r2SCAN gives Ba2Fe2OSe2H2 (I4/mmm, no. 139) an atomic volume of 19.0 Å^3/atom. PBEsol predicts that Dy4SiSe3 (I4/mmm, no. 139) (remark: doubtful: the run may have ended in a false, metastable or unconverged electronic or spin state) has a formation energy from the elements of -1.68 eV atom⁻¹. r2SCAN gives ZrPd6Bi (P4/mmm, no. 123) a formation energy from the elements of -0.54 eV atom⁻¹. r2SCAN predicts that Hg2MgSTe2 (I-4m2, no. 119) has a calculated bandgap of 0.65 eV. AM05 predicts that AlB2-type tantalum diboride (P6/mmm, no. 191) has a D(E) averaged from about 0.4 eV below to about 0.4 eV above EF of 0.325 states/eV per atom. WC predicts that CdBH5 (C2/c) (-1% biaxial strain in the (001) plane) has a calculated bandgap of 2.18 eV. GFN1-xTB (tight binding) predicts that SnSi5 (C222, no. 21) has a modulus of rigidity (Hill average) of 36.33 GPa, a Young's modulus (Voigt–Reuss–Hill average) of 94.73 GPa, a Poisson's ratio (Voigt–Reuss–Hill average) of 0.304, an estimated Vickers hardness (empirical correlation) of 5.486 GPa, an isotropic aggregate VP of 6.466 km/s and a shear sound speed (polycrystalline) of 3.433 km/s. PBEsol gives CoAu7 (I4/mmm, no. 139) (at the lattice parameters of CoPd7) a D(E) averaged from about 0.2 eV below to about 0.2 eV above EF of 0.727 states/eV per atom, a near-EF spin polarization of -60.61 %, a largest local spin magnetic moment μ_spin of 1.358 Bohr magnetons, a magneto-crystalline anisotropy energy (MAE) per volume (positive values favour an easy axis) of -0.688 MJ/m³ and a μ_orb of the most magnetic element of 0.012 Bohr magnetons. HSE06+D3 gives C3IN (P2_1/m, no. 11) a calculated minimum direct energy gap of 4.434 eV. SG4 predicts that InGa3Sb2As2 (P3m1, no. 156) (uniaxial strain ∥ [1-100]: +3.6%) has a strain energy per atom of 7.562 meV/atom and a stress along the uniaxial loading direction (positive for tension) of 2.397 GPa. vdW-DF-cx predicts that MnIrO4 (P2_1, no. 4) has a D(E) averaged from about 0.4 eV below to about 0.4 eV above EF of 0.516 states/eV per atom, a near-EF spin polarization of 24.11 % and a largest local spin magnetic moment μ_spin of 2.861 Bohr magnetons. r2SCAN predicts that CaPbSeO6 (P312) has a calculated density of 5.875 g cm⁻³, an average nearest-neighbor distance ⟨dNN⟩ of 1.921 angstrom, a unit-cell edge length a of 5.272 angstrom, a lattice parameter c of 4.959 angstrom and a mean distance d_avg of the 6 nearest atoms from the Pb site of 2.163 angstrom. r2SCAN gives NbW2Ge2Si4 (Fmm2, no. 42) (uniaxial strain ∥ [010]: -0.75%) a d_max from Si to its first coordination shell of 2.710 angstrom and an average Poisson strain of 0.146 %. PBEsol gives Ba3Co2O6 (I4/mmm, no. 139) an atomic volume of 14.7 Å^3/atom. BEEF-vdW predicts that PtCuZn4 (C2/m, no. 12) has a D(E) averaged from about 0.2 eV below to about 0.2 eV above EF of 0.301 states/eV per atom. SOGGA predicts that cyclodecasulfur (S) (C2/c) has an average electron effective mass of 0.67 m0.